First-principles data

crystal  symmetry  functional  result
radium lanthanum silver telluride (RaLaAgTe$_3$)  Cmcm, #63  r2SCAN+rVV10  nearest neighbours (Ag–Te) 2.82 Å; nearest neighbours (La–Te) 3.18 Å; nearest neighbours (Ra–Te) 3.55 Å
intermetallic ScRhIn  Pnma, #62  r²SCAN  formation energy -0.76 eV per atom
Ti2Se3  C2/m  r²SCAN  resistivity times mean free path along worst axis 51.5 ×10⁻¹⁶ Ω m²
intermetallic NiRuZnAl  F-43m, #216  r²SCAN  plasma frequency 5.55 eV; rms Fermi velocity 6.47 ×10⁵ m/s; resistivity times mean free path 10.9 ×10⁻¹⁶ Ω m²
intermetallic Sr$_5$Bi$_3$  P6$_3$/mcm, #193  r2SCAN+rVV10  spin polarisation of current -41 %
C$_{11}$H$_{12}$OS$_2$  P-1, #2  HSE  theoretical least direct gap 2.96 eV; theoretical band gap with spin-orbit coupling 2.93 eV
intermetallic La$_4$NiGa$_3$  Pmm2, #25  r²SCAN  permittivity at 633 nm (ε1) -1.7; permittivity at 633 nm (ε2) 24
intermetallic Ti$_5$RhGa$_6$  Immm, #71  r²SCAN  width of hyperbolic range 0.00 eV; mean interband ε2 from 800 to 2500 nm 41